According to DFT-r2SCAN, Ag6SbPS6 (R3, no. 146) has a calculated Eg^dir of 1.872 eV.

According to DFT-r2SCAN, Sr2CdH6 (P-3m1, no. 164) has a harmonic mean of the directional hole effective masses of 0.425 mₑ, a G_VRH of 33.96 GPa, a VRH Young's modulus of 82.73 GPa, an elastic constant C11 of 91.66 GPa and an elastic constant C12 of 27.47 GPa.

At the DFT-PBEsol level, V2PdAuNi8 (P-4m2, no. 115) shows a formation energy of -0.11 eV/atom.

According to r2SCAN+rVV10, Sn2In2Te5 (P-3m1) (P-3m1 order with 29% unlike pairs) has an a of 4.351 Å, a c of 17.43 Å, a calculated density of 6.422 g/cc and an average distance from each atom to its closest neighbor of 3.014 Å.

According to r2SCAN+D3(BJ), C14H4Cl6N4 (P-1, no. 2) has a bulk elastic modulus of 13 GPa.

At the DFT-r2SCAN level, LaIr3Ni2 (P6/mmm, no. 191) shows a formation energy of -0.47 eV/atom.

At the DFT-r2SCAN level, SrTiV2O8 (P-3m1) (started as P-3m1) shows an atomic volume of 14.6 Å3/atom.

According to rVV10, UAu4Al (F-43m, no. 216) has a net spin moment of 0.49 μB per atom.

At the rigid-ion Morse (force field) level, Sr2Sc2O5 (P4/mmm) shows an elastic constant C44 of 34.10 GPa and an isotropic Poisson ratio (VRH) of 0.320.

According to DFT-r2SCAN, CaCu2Zn3O6 (P31m, no. 157) has an atomic volume of 12.4 Å3/atom.

At the DFT-r2SCAN level, Sc6WO12 (R-3, no. 148) (+2.4% (0001) biaxial strain, out-of-plane dimension fixed) (remark: doubtful) shows a conduction-band effective mass of 4.93 mₑ.

At the OFR2 level, ZrAl6 (Fm-3m, no. 225) shows a formation energy of -0.21 eV/atom.

According to WC, TiN (P63/mmc, no. 194) (under an applied pressure of 1.5 GPa) has a density of states within about 0.2 eV of the Fermi energy of 0.458 states/eV per atom.

At the SevenNet-0 (machine-learned potential) level, BaCa2Ga4 (Immm, no. 71) shows an atomic volume of 28.0 Å3/atom.

At the DFT-r2SCAN level, In5GaN3As3 (P3m1) shows an atomic volume of 17.0 Å3/atom.

At the PBEsol+SOC level, PdCoNi4 (Pmmm, no. 47) shows a net spin moment of 0.77 μB per atom.